Compound & System & Functional & Remark & Average O–Nb ICOHP of added O bonded to 3 Nb [eV] & ⟨ICOBI⟩(O–Nb), added O, CN_Nb = 3 \\
\hline
clean Nb(110) surface after uptake of 9.8 O atoms/nm² & 0.92 nm² cell & r²SCAN+rVV10 & from a provisional projection & -4.40 & 0.58 \\